Calculated properties

W in Im-3m, No. 229, random distribution of Zn on the W sublattice, N_defects/N_sites = 3.0/100 by DFT (PBEsol) -> shortest distance from Zn to the nearest Zn 2.65 Å, shortest distance from Zn to the nearest W 2.71 Å, shortest distance from W to the nearest W 2.67 Å